{"compound": "GeSi₂N₄", "space_group": "Pm", "system": "-1.2% biaxial strain parallel to (001)", "method": "DFT (PBEsol)", "calculated band gap [eV]": 3.77}
{"compound": "In₃As₂Sb", "space_group": "Cm", "method": "SevenNet-0 (machine-learned potential)", "bulk modulus [GPa]": 40}
{"compound": "ordered InSe₀.₆₂₅S₀.₃₇₅", "space_group": "Cm", "method": "PET-OMat-S+D3(BJ) (machine-learned potential)", "shear modulus (Hill average) [GPa]": 14.96, "Young's modulus (Hill average) [GPa]": 38.11, "Poisson's ratio (Hill average)": 0.274}
{"compound": "Al2B2N3As", "space_group": "R3m", "method": "PBE+D3(BJ)", "energy of formation [eV/atom]": -0.61}